Crystal, Space group, System, Functional, Result
Au₅Cu₄Ga₂, No. 12, -, GGA-PBEsol, density of states within about 0.4 eV of the Fermi energy 0.285 states/eV per atom
Ni₁₇Si, No. 187, dopants far apart, LDA, density of states within about 0.4 eV of the Fermi energy 1.601 states/eV per atom; spin polarization near EF -47.36 %; net spin magnetic moment per cell 15.82 μ_B; maximum local spin moment 0.606 μ_B